Simulation summary

2H-MoSe2 (P63/mmc) with P on 1% of the Se sites (3.2×10²⁰ cm⁻³), bulk layered crystal, periodic array of neutral dopants, at the undoped r2SCAN+rVV10 lattice, site symmetry 3m | r2SCAN+rVV10 (remark: not checked against measurements) | mean nearest-neighbor distance of P: 2.421 Å | displacement of P from the lattice site: 0.13 Å | mean nearest-neighbor distance of the replaced atom in the undoped host: 2.530 Å